Calculated properties

When a surface W atom (bonded to 10 W, and to O and C of the adsorbate; 0.1 Å above the adsorbate-free surface's top heavy atom; one of 2 alike) beside reacted CO2 (split into CO (on W) and O (on W)) on clean W(110) (0.88 nm⁻² coverage) is calculated with RPBE ΔSCF on r2SCAN+rVV10 geometries (remark: its lab check passed, but had no case like this; other products may be lower), the Fermi-referenced W 4f7/2 XPS binding energy calibrated to a single measured peak is 31.36 eV and the XPS chemical shift of W 4f7/2 from the substrate component is -0.03 eV.